Computed values

Crystal & Symmetry & Case & Method & Remark & Bulk elastic modulus [GPa] \\
\hline
NbPt2 & Fd-3m & - & PET-OMat-S (machine-learned potential) & - & 234 \\
tetragonal PbY2 & P4/nmm & - & DFT-PBEsol & - & 59 \\
tetragonal ordered TiCoPdGa0.5Al0.5 & P-4m2 & - & PET-OMat-S (machine-learned potential) & - & 150 \\
tetragonal Au4TaMg3 & P4/mmm & in the unit cell of Mg3HfAu4 & DFT-HSE06 & - & 85 \\
tetragonal ordered InP0.4As0.6 & I-4m2 & - & DFT-PBEsol & - & 59 \\
tetragonal Co8Ru4W2AlNb & I4mm & - & SevenNet-l3i5 (machine-learned potential) & - & 235 \\
Mg2GdAu & I4/mmm & - & DFT-HSE06 & - & 62 \\
tetragonal ordered Cs0.5Rb0.5BaP & P-4m2 & - & DFT-PBEsol & - & 23 \\
monoclinic Cd2AgCu3Si2Se4Te4 & C2 & - & MACE-MPA-0 (machine-learned potential) & - & 46 \\
SnNiHf half-Heusler & - & - & WC & - & 140 \\
SrBiFeSnO6 & R3 & - & DFT-HSE06 & not the ground state & 140 \\
cubic AlFeOsTi & F-43m & - & DFT-PBEsol & - & 222 \\